Calculated properties

We ran r2SCAN+rVV10 on a gain peak (mostly the umbrella of CH3 bonded to C) in the infrared difference spectrum (after less before, reacting groups only, field normal to the surface, 20 cm-1 line width) of the step Ge-H* + Hf(NEtMe)4 → Ge-Hf(NEtMe)3* + HNEtMe on H-passivated Ge(100)-2×1 surface made up of H–Ge–Ge–H dimers (1.3 nm² supercell) (remark: not checked against measurements; the product may have lower forms) and found that its per-cell gain in infrared absorption intensity, given as that of one equally tall line is 15 km/mol.
When a gain peak (mostly the O-H stretch of hydrogen-bonded OH bonded to Si) in the infrared difference spectrum (after less before, reacting groups only, field normal to the surface, 20 cm-1 line width) of the step O-H* + O-MoOCl3* → (O)2MoOCl2* + HCl (earlier: MoOCl4 binds at O-H and loses Cl as HCl) on SiO2 (amorphous, surface OH: 4.1 nm⁻²) (1.5 nm² supercell) is calculated with r2SCAN+rVV10 (remark: not checked against measurements; one small patch, and a learned potential made the glass; the product may have lower forms), the per-cell gain in infrared absorption intensity, given as that of one equally tall line is 9.9 km/mol.